[r2SCAN+rVV10] one F atom on freestanding graphene perforated by a six-carbon, single-hexagon pore (remark: not checked against measurements; roughly relaxed, and needn't be a minimum or a saddle): energy with respect to the isolated atom, constrained at the neck of the widest channel = -1.19 eV